Simulation summary

tetragonal PbTiO3 (space group P4mm, #99), Li at the Pb position (Li_{Pb}) / DD-RSH-CAM / nearest-neighbour Li–O distance, charge state +1: 2.00 angstrom / magnitude of the Li displacement from its lattice site for defect charge +1: 0.97 angstrom / nearest-neighbour Li–O distance, charge state -1: 2.00 angstrom / magnitude of the Li displacement from its lattice site for defect charge -1: 0.98 angstrom